Calculated properties

With B2GP-PLYP-D3(BJ)//ωB97X-D3(BJ), we obtain for the Pt(OH)$_2$ + O⁺ + 2e⁻ channel in the electron ionization of gas-phase PtO(OH)$_2$ (remark: not checked against measurements; a ground state's spin is unsure) an E$_{th}$ (thermochemical, 0 K) of 17.11 eV.

Calculations on a Ga atom (bonded to 4 O at 1.82 to 1.90 Å) in amorphous InGaZnO4 of low density (5.24 g/cm³) (defect-free, quenched sample 8) with r²SCAN (remark: such values missed their lab check; a learned potential made the glass) yield a ⁷¹Ga C_Q of 14.5 MHz and an EFG asymmetry parameter η of 0.85.

With HISS, we obtain for a vacant lanthanum site (VLa) in hexagonal La$_2$O$_3$ (P-3m1) (total magnetization (μB): 1 for q = -2, 0 for q = -3) (remark: one charge is never the lowest (negative U); the host also self-traps holes; such values missed their lab check) a Franck-Condon photoionization energy for hole release from charge -2 of 2.84 eV.

Calculations on the aqueous cleavage of the Si-N bond of Si(NH2)2-NH in the ring Si(NH2)2NH(SiH2NH) (a cluster model of silicon nitride) by HF with H3O⁺ (3 extra explicit H2O, [preassociated etchant] = 1 M, associative mechanism) with ωB97M-V/SMD//B3LYP-D4 (remark: this method missed its lab check; ωB97M-V's Si-N barriers are far below those from measured etch rates) yield a ΔE‡_elec(gas) contribution to ΔG‡ (25 °C) of 13.8 kJ mol⁻¹, an implicit solvation contribution to the free energy barrier at 25 °C of -7.4 kJ mol⁻¹, a ZPE contribution to ΔG‡ at 25 °C of 1.7 kJ mol⁻¹, a thermal enthalpy contribution to ΔG‡ at 25 °C of -3.8 kJ mol⁻¹ and an entropic contribution (−TΔS‡) to the Gibbs free energy of activation at 25 °C of 8.4 kJ mol⁻¹.

With transition-state theory on HSE06-D3(BJ)//r2SCAN+rVV10, we obtain for the reaction O-H* + Ru(dmpd)2 → O-Ru(dmpd)* + Hdmpd (Ru(dmpd)2 = bis(2,4-dimethylpentadienyl)ruthenium) at a full inhibitor layer of bis(dimethylamino)dimethylsilane (bound by SiMe2(NMe2)2 + H* → SiC4H12N* + C2H7N; 0.7 per nm²) on methylated amorphous SiO2 (a model of SiOCH), with 2.8 Si-CH3 and 1.4 OH per nm² (1.45 nm² cell, gas at 10 Pa) (remark: not checked against measurements; a higher saddle may lie on the way; from a constrained structure, not a true saddle; one patch of a glass that a learned potential made; the slab may have a lower form; the true top may be higher; with estimated vibrations) an Arrhenius activation energy for reaction from the adsorbed state (250 °C) of 2.98 eV, a log10 of the rate constant from the adsorbed state in s⁻¹ at 250 °C of -14.3, a log10 of the reverse rate constant in s⁻¹ at 250 °C of 11.7 and a log10 γ (γ = reaction probability per collision) at 250 °C of -26.5.

Calculations on the reaction InCH3(g) → InCH3* (adsorption of a growth species) on H-covered AlN(000-1) (H on three top atoms in four, 1.00 nm² cell) with r2SCAN+rVV10 (remark: not checked against measurements) yield an adsorption energy (negative if bound) of -1.23 eV.

Calculations on a free-standing (001) slab of tetragonal (P42/nmc) ZrO$_2$ with 6 cation layers (Miller indices refer to a 3.6 × 3.6 × 5.2 Å cell, 2×1 supercell, clean surfaces) with r2SCAN on r2SCAN+rVV10 geometries (remark: not checked against measurements) yield a surface energy γ (mean of both faces) of 1.38 J/m^2, a ΔE$_{tot}$ w.r.t. the bulk P21/c phase of 451.6 meV per cation, a total energy of the corresponding bulk phase relative to the bulk m-phase (P21/c) of 79.8 meV per cation and a size of the vacuum-level shift from one face to the other of 0.00 eV.

With r2SCAN-D4//ωB97X-D3(BJ), we obtain for the gas-phase dissociative electron attachment e⁻ + ZnMe(nBu) → Zn(nBu)⁻ + CH3 (remark: not checked against measurements) an E$_{th}$ (thermochemical, 0 K) of 2.19 eV.